DFT results

[r²SCAN] Hf5MoN6(131) slab (space group C2/m): surface energy per unit area = 1.5 J/m2
[r2SCAN+rVV10] VGaAl2 (space group I4/mmm), (110) surface: surface energy per unit area = 2.0 J/m2
[r2SCAN+rVV10] K4SiSe2S2(111) slab (space group P2_12_12): surface energy per unit area = 0.3 J/m2
[r²SCAN] CaGe4O9 (space group C2), (130) surface: surface energy per unit area = 1.2 J/m2
[r²SCAN] Ag3VO4(210) slab (space group P-43n) (remark: may be polar): surface energy per unit area = 0.6 J/m2
[r2SCAN+rVV10] Na2LiBa4AgTe4F4(112) slab (space group P-4m2) (remark: may be polar): surface energy per unit area = 0.6 J/m2
[r²SCAN] Ba4HfTi3O12(100) slab (space group I4mm): surface energy per unit area = 1.5 J/m2
[r²SCAN] Li3Ga2N3 (space group P3m1), (01-11) surface (remark: may be polar): surface energy per unit area = 1.1 J/m2
[r²SCAN] Hf2N(100) slab (space group I4_1/amd): surface energy per unit area = 1.9 J/m2
[r²SCAN] G-phase Ti6Co7Al16(211) slab: surface energy per unit area = 2.1 J/m2
[r2SCAN+rVV10] half-Heusler HfCoSb(210) slab, treated as non-magnetic (remark: may be polar): surface energy per unit area = 2.4 J/m2
[r²SCAN] Mn2Co3Ge (space group P-3m1), (10-13) surface: surface energy per unit area = 2.3 J/m2